Calculated properties

When VRe2 (Fd-3m, no. 227) is calculated with MACE-MPA-0 (machine-learned potential), the bulk modulus is 292 GPa.